[DFT-r2SCAN] ReTeS [No. 216]: computed least direct gap = 0.77 eV
[DFT-r2SCAN] AlSiCN [No. 31]: volume = 10.4 Å³ per atom
[DFT-HSE06] ordered Na₁.₅Li₁.₅Sb [No. 156]: computed band gap = 1.45 eV
[r2SCAN+rVV10] Ag₃AsSe₄ [No. 31], (010) slab: ionization energy = 5.32 eV
[HSEsol] Cu16Cd8Si7PoTe32 [P-42m]: magnetic moment = 0.00 μB per atom
[DFT-r2SCAN] ψ-Au₃In₂: formation energy = -0.22 eV per atom
[DFT-r2SCAN] lanthanum scandium zirconium nitride (La₃ScZrN₅) [No. 10]: magnetic moment = 0.00 μB per atom
[DFT-r2SCAN] strontium hafnium oxide (Sr₂Hf₃O₈) [No. 12]: density = 7.07 g/cm³, cohesive energy = 7.11 eV/atom